DFT results

When Ru (hcp) sigma-7 (21-30)[0001] symmetric tilt boundary containing Re (substituting on the most compressed Ru site, one solute atom per 0.61 nm²) is calculated with DFT-r2SCAN (remark: this method missed its lab check), the impurity segregation energy with respect to the substitutional position in bulk Ru (negative = attractive) is -0.08 eV.